Compound, Symmetry, Theory, Result
BaCa2YAu4, "R-3m, rhombohedral", r²SCAN, spectral reflectance R(λ) at 450 nm 30 %; spectral reflectance R(λ) at 550 nm 54 %; spectral reflectance R(λ) at 633 nm 52 %; spectral reflectance R(λ) at 650 nm 55 %
Cu3GaTe4, "Pmn21, orthorhombic", r2SCAN+rVV10, occupied Te 5s band centre relative to E_F -11.38 eV; Te 5p electron count per atom (filled states) 4.5; occupied Te 5p band centre relative to E_F -2.88 eV
Zr4AuGa, "P4/mcc, tetragonal", r²SCAN, real part of the dielectric constant at a wavelength of 633 nm -3.5; dielectric loss factor ε″ at 633 nm wavelength 21
Hf2PdGa2, "P4/mbm, tetragonal", r²SCAN, V_zz at the Hf nucleus -15.8 ×10²¹ V/m²; η of the EFG at Hf 0.11; Hf NQCC (absolute value) 1289 MHz; Hf NQR frequency ν_NQR (highest line) 276 MHz; V_zz at the Pd nucleus -3.49 ×10²¹ V/m²; η of the EFG at Pd 0.00